Relaxed structures from a DFT study of the reaction Ni(CH2CHCH2)2* → Ni(CH2CHCH2)(CH2CCH2)* + H* on Si-terminated NiSi2(111) precovered with 5.2 CH2CHCH2 per nm²

They can include metastable forms and reference structures, such as a clean host or a free molecule. Learned potentials proposed many of the starting structures, and made any amorphous part.

A slab (C18H30Ni36Si72), relaxed in rev-vdW-DF2 with the first 54 atoms held:
156
Lattice="11.5344 0 0 -5.7672 9.9891 0 0 0 30" pbc="T T F"
Si 0 2.22 6
Si 3.845 2.22 6
Si 7.69 2.22 6
Si -1.922 5.55 6
Si 1.922 5.55 6
Si 5.767 5.55 6
Si -3.845 8.879 6
Si 0 8.879 6
Si 3.845 8.879 6
Ni 1.922 1.11 6.785
Ni 5.767 1.11 6.785
Ni 9.612 1.11 6.785
Ni 0 4.44 6.785
Ni 3.845 4.44 6.785
Ni 7.69 4.44 6.785
Ni -1.922 7.769 6.785
Ni 1.922 7.769 6.785
Ni 5.767 7.769 6.785
Si 0 0 7.57
Si 3.845 0 7.57
Si 7.69 0 7.57
Si -1.922 3.33 7.57
Si 1.922 3.33 7.57
Si 5.767 3.33 7.57
Si -3.845 6.659 7.57
Si 0 6.659 7.57
Si 3.845 6.659 7.57
Si 1.922 1.11 9.139
Si 5.767 1.11 9.139
Si 9.612 1.11 9.139
Si 0 4.44 9.139
Si 3.845 4.44 9.139
Si 7.69 4.44 9.139
Si -1.922 7.769 9.139
Si 1.922 7.769 9.139
Si 5.767 7.769 9.139
Ni 0 0 9.924
Ni 3.845 0 9.924
Ni 7.69 0 9.924
Ni -1.922 3.33 9.924
Ni 1.922 3.33 9.924
Ni 5.767 3.33 9.924
Ni -3.845 6.659 9.924
Ni 0 6.659 9.924
Ni 3.845 6.659 9.924
Si 0 2.22 10.709
Si 3.845 2.22 10.709
Si 7.69 2.22 10.709
Si -1.922 5.55 10.709
Si 1.922 5.55 10.709
Si 5.767 5.55 10.709
Si -3.845 8.879 10.709
Si 0 8.879 10.709
Si 3.845 8.879 10.709
Si -1.904 3.333 12.284
Si 1.949 3.299 12.287
Si 5.776 3.333 12.297
Si 0.047 6.641 12.281
Si 3.873 6.625 12.292
Si -3.82 6.662 12.297
Si -5.738 9.964 12.293
Si -1.888 9.981 12.298
Si 1.94 9.977 12.286
Ni 0.006 2.194 13.019
Ni 3.872 2.215 13.045
Ni 7.698 2.222 13.027
Ni 1.971 5.499 13.038
Ni -1.884 5.555 13.013
Ni 3.862 8.845 13.032
Ni 0.043 8.858 13.036
Ni 5.797 5.545 13.063
Ni -3.813 8.882 13.062
Si 1.952 1.122 13.849
Si 5.775 1.097 13.802
Si 9.611 1.083 13.751
Si 0.031 4.423 13.811
Si 7.736 4.44 13.805
Si 1.95 7.703 13.814
Si -1.889 7.763 13.81
Si 5.797 7.764 13.829
Si 3.889 4.413 13.927
Si -0.039 2.173 15.393
Si -1.859 5.556 15.438
Si 7.695 2.216 15.474
Si 1.999 5.42 15.496
Si 5.859 5.58 15.524
Si 0.086 8.842 15.46
Si -3.771 8.931 15.528
Si 3.876 8.852 15.475
Si 3.866 2.244 15.578
Ni 5.793 1.076 16.036
Ni 9.571 1.062 15.993
Ni 1.92 1.182 16.116
Ni 0.01 4.371 16.065
Ni 7.785 4.445 16.051
Ni 1.992 7.67 16.054
Ni -1.851 7.774 16.06
Ni 5.833 7.815 16.091
Ni 4.011 4.435 16.23
Si -0.008 0.039 16.906
Si 3.876 0.024 16.924
Si 9.645 3.267 16.901
Si 0.034 6.601 16.874
Si -3.768 6.683 16.927
Si 3.91 6.693 16.915
Si 1.923 9.909 16.925
Si 5.942 3.298 16.965
Si 1.179 2.92 17.552
C 3.546 4.549 18.267
C 2.141 4.16 18.643
C -0.121 0.614 18.728
C -1.477 2.841 18.731
H 4.21 3.806 18.706
H 1.475 5.04 18.678
C 3.938 5.963 18.679
H 0.919 8.625 18.675
C -0.099 2.151 18.822
H 7.218 2.306 18.758
C 6.245 2.819 18.833
C 7.76 6.476 18.843
H -3.012 9.086 18.808
C 1.512 9.55 18.808
C -2.092 9.698 18.814
H 5.481 2.035 18.98
H 7.286 5.484 18.951
H 4.968 6.012 19.06
H -1.283 9.027 19.146
H 0.759 0.199 19.246
H 10.521 0.191 19.21
H 6.601 0.342 19.174
H 9.269 2.216 19.18
H -2.729 6.342 19.175
H -1.456 3.801 19.277
H 6.062 7.798 19.326
H 3.259 6.42 19.417
H 2.74 1.592 19.458
H 3.322 8.527 19.536
H 2.149 3.743 19.673
C 7.029 7.448 19.706
C 3.478 0.839 19.758
H 0.326 2.407 19.812
C 2.595 9.306 19.791
C 6.234 3.683 20.05
H 5.309 4.225 20.271
H 8.18 3.257 20.805
C 4.094 0.977 20.939
C 7.229 3.775 20.942
C -4.088 7.887 20.899
C 2.72 9.95 20.959
H 4.839 0.254 21.284
H 7.78 0.739 21.259
H -3.123 7.586 21.316
H -4.687 8.582 21.491
H 3.886 1.824 21.595
H 3.531 9.72 21.652
H 7.124 4.395 21.834
